DFT results

| crystal | space group | method | result |
|---|---|---|---|
| Sr2Fe3Al9 | Cmcm | DFT-r2SCAN | ρ_calc 3.88 g/cm³; E_compound − E_competing phases 135 meV/atom; cohesive energy of the solid 3.70 eV per atom; DOS at the Fermi level 0.48 per eV per atom |
| Sr5Bi3O12 | P-1 | G0W0@r2SCAN | G0W0 band narrowing at the Fermi level (r2SCAN starting point) -25 %; G0W0 occupied bandwidth (r2SCAN starting point) 0.54 eV; G0W0 quasiparticle weight at the Fermi level (r2SCAN starting point) 0.55 |